When Na3Ho2ScSe6 (C2/m) is calculated with r2SCAN+rVV10 shifted to the HSE06 gap (remark: 4f levels left out), the computed absorption onset energy minus bandgap is 0.83 eV, the absorption threshold for vertical transitions at α = 10 μm⁻¹ is 3.41 eV, the optical absorption coefficient for vertical transitions at a wavelength of 589 nm is 0.00 per μm and the theoretical maximum power conversion efficiency of a 0.5 μm thick solar cell from direct absorption is 1.7 %.
We ran r2SCAN+rVV10 shifted to the HSE06 gap on ThSe2 (Pnma) and found that its computed absorption onset energy minus bandgap is 0.90 eV, its absorption threshold for vertical transitions at α = 10 μm⁻¹ is 2.76 eV, its optical absorption coefficient for vertical transitions at a wavelength of 589 nm is 0.82 per μm and its theoretical maximum power conversion efficiency of a 0.5 μm thick solar cell from direct absorption is 14.4 %.